Computed values

According to r2SCAN with HSE06's shift, glassy Si50Te50 (remark: a learned potential made the glass; this method failed a lab check: Tauc gap, between like materials) has a theoretical Tauc bandgap E_g of 1.00 eV.

According to r2SCAN with HSE06's shift, glassy Ge8Sb40Se52 (remark: a learned potential made the glass) has a refractive index (1550 nm) of 3.655.